DFT results

an interstitial H2 molecule in amorphous In-Zn oxide (In:Zn = 5:1) (mean over sites beside voids) was studied in HISS + transition-state theory with r2SCAN prefactors (remark: a learned potential made the glass; not checked against measurements), where its log10 k, k in s⁻¹, for the lowest-barrier conversion H₂ → one H on metal + one hydroxyl, charge state 0, 100 °C equals 2.4, its log10 k, k in s⁻¹, for the lowest-barrier conversion H₂ → one H on metal + one hydroxyl, charge state 0, 250 °C equals 5.3 and its log10 k, k in s⁻¹, for the lowest-barrier conversion H₂ → one H on metal + one hydroxyl, charge state 0, 400 °C equals 6.9. SiH2I2 adsorbed on bare amorphous InGaZnO4 (coverage 0.86 per nm², intact) was studied in RPBE-D3//r2SCAN+rVV10 (remark: not checked against measurements; one small patch, and a learned potential made the glass; at best metastable, as a reacted form is lower in r2SCAN+rVV10), where its E_ads (negative for stable adsorption) equals -1.10 eV. The removal of one surface atom as MoCl5(g) on Cl-decorated MoS₂ single layer, 8.6 Cl adatoms per nm² (surface unit cell of 1.40 nm²) was studied in RPBE//r2SCAN+rVV10 (remark: not checked against measurements; a rebuilt layer, which a real surface needn't reach; an upper bound), where its energy of removal at the most favourable site found, using surface ligands where any are needed equals -0.30 eV. Within binary-encounter-Bethe (BEB) theory on Hartree-Fock orbitals with an ωB97M-V threshold, gaseous TiI4 (name: titanium tetraiodide) (remark: not checked against measurements; Hartree-Fock's electronic state may differ from DFT's) is found to have a maximum total EI cross section of 23.4 Å² and an electron energy at the peak of the ionisation cross section of 56 eV. Within ωB97M-V/SMD//B3LYP-D4 with no outer waters, the aqueous species CrF(H₂O)₅⁺ (spin quintet, in an octahedral ligand field) is found to have a partial charge on Cr from IAO population analysis of 1.27 e, a q_IAO(F ligand) of -0.76 e, a mean net charge per inner-sphere water molecule in the intrinsic atomic orbital basis of 0.10 e, a max q_IAO(H) of 0.437 e and an atomic spin population of chromium of 3.86. an O vacancy near the SiO₂/4H-SiC(11-20) interface (0.0 Å into the amorphous SiO2 from interface 1, total charge 0, reaction: Si-Si + H2 → Si-H + H-Si) was studied in r²SCAN (remark: one path at one site in one model; may include a change elsewhere in the stack; the reactants have a lower arrangement; not checked against measurements), where its E_TS − E_IS equals 1.80 eV and its energy of reaction (final minus initial state) equals 0.00 eV. silicon at the coincidence-lattice interface of molybdenum (110) with the oxygen-terminated (0001) face of α-quartz SiO₂ (one solute per 1.19 nm² of interface, lattice-matched at 17:6 surface cells with a 4.7° twist, mismatch strain of -0.9% and -4.3% taken up by SiO₂) was studied in r²SCAN (remark: not checked against measurements; an idealized interface, with no sites tried inside the SiO2; the partner has distorted), where its segregation energy at the preferred site with respect to the substitutional position in bulk Mo (negative = exothermic) equals -0.63 eV. the exchange reaction MoO₂Br₂(g) + Al(CH₃)₃(g) → MoO₂(CH₃)Br(g) + Al(CH₃)₂Br(g) was studied in PBE0-D3(BJ)//ωB97X-D3(BJ) (remark: not checked against measurements), where its molar reaction enthalpy Δ_rH at T = 298 K equals -45.2 kJ mol⁻¹. the gas-phase ion-pair formation e⁻ + SnHEt2 → SnEt2⁺ + H⁻ + e⁻ was studied in PBE0-D3(BJ)//ωB97X-D3(BJ) (remark: not checked against measurements), where its 0 K thermochemical threshold energy equals 8.64 eV. Within r2SCAN-D4//ωB97X-D3(BJ), the gas-phase dissociation BF2I → BFI + F (remark: not checked against measurements) is found to have a bond dissociation energy D_0 of 6.93 eV. Within r²SCAN, a Zn atom (bonded to 5 O; 2.33 Å from the defect) at interstitial H (charge +1; as a hydroxyl; nearest metals Zn at 2.3 Å, In at 2.6 Å, Ga at 2.7 Å, In at 2.7 Å and In at 2.9 Å) in non-crystalline In–Ga–Zn oxide with [In]:[Ga]:[Zn] = 4:1:1 (remark: not checked against measurements; a learned potential made the glass; includes a lasting rearrangement of the glass; without the cell's charged background, about 0.2 eV higher per unit of positive charge; with the core hole its sign may differ) is found to have an initial-state Zn 1s core-level binding energy shift relative to the Zn average in the defect-free film of 0.03 eV and an initial-state Zn 1s core-level binding energy shift relative to the same atom in the defect-free structure of 0.43 eV. Within scalar-relativistic r2SCAN, the Al + K system (two neutral atoms in free space) (lowest electronic state found, interaction energy divided by the bare nuclear Coulomb repulsion) (remark: not checked against measurements) is found to have a screening function at an interatomic distance of 1.5 Å of 0.00509, a screening function at an interatomic distance of 1.6 Å of 0.00387, a screening function at an interatomic distance of 1.8 Å of 0.00228, a screening function at an interatomic distance of 2 Å of 0.00131, a screening function at an interatomic distance of 2.2 Å of 0.000665 and a screening function at an interatomic distance of 2.4 Å of 0.000221.